Computed values

Ni6GeTe2(100) surface (space group No. 107), thickness t = 5.5 Å; HSE06 (remark: doubtful: it includes the strain energy of another functional's geometry); specific surface energy 1.16 J/m²